Calculated properties

Within Stillinger-Weber (force field), CdZn2Se2Te in Cmc21 is found to have a bulk modulus B of 62 GPa.

In2TiF6 in C2/m was studied in PBEsol, where its bulk modulus B equals 16 GPa.

Within HSE06, MgPd3Au2 in P-3m1 is found to have a bulk modulus B of 139 GPa.

Within MACE-MPA-0 (machine-learned potential), SrMgZnGa2 in I-4m2 is found to have a bulk modulus B of 42 GPa.

Within PBEsol, Ti6HfNb2In3 in Cmmm is found to have a bulk modulus B of 115 GPa.

Within HSE06, TiCuZnAl in F-43m is found to have a bulk modulus B of 124 GPa.

ZrTiGe2Sb2 in P4mm was studied in PBEsol, where its bulk modulus B equals 110 GPa.

MgHfIrAl in F-43m was studied in PBEsol, where its bulk modulus B equals 142 GPa.

Within PBEsol, IrCuAl2 in Fm-3m is found to have a bulk modulus B of 185 GPa.

BaCa4Cd in P4/mmm was studied in HSE06, where its bulk modulus B equals 17 GPa.

Within HSE06, Ni2Ga2Si in P-3m1 is found to have a bulk modulus B of 156 GPa.

Mg2HgZnS4 in P3m1 was studied in PET-OMat-S (machine-learned potential), where its bulk modulus B equals 56 GPa.

LiScSnPbO6 in R3 was studied in PBEsol, where its bulk modulus B equals 119 GPa.

Within vdW-DF2, Cd3HgSe2Te2 in P3m1 is found to have a bulk modulus B of 32 GPa.

Within PET-OMAD-S (machine-learned potential), Hf5TiS6 in P-62m is found to have a bulk modulus B of 154 GPa.

Within CHGNet 0.3.0 (machine-learned potential), DyFe2O6 in P-31m is found to have a bulk modulus B of 114 GPa.